Crystal	Symmetry	Functional	Result
C₁₀H₁₄N₈O₅	Pmmn	HSE06	calculated smallest direct gap 6.36 eV; calculated E_g (with SOC) 6.35 eV
Ca₆As₂PCl₃	C2/m	r2SCAN+rVV10	calculated smallest direct gap 1.95 eV
Hf2ON2	P1	HSE06	calculated smallest direct gap 3.22 eV; calculated E_g (with SOC) 3.11 eV; calculated min. direct gap (incl. SOC) 3.22 eV
C₁₃H₁₅N₂O₅PS	P-1	HSE06	calculated smallest direct gap 4.09 eV; calculated E_g (with SOC) 3.95 eV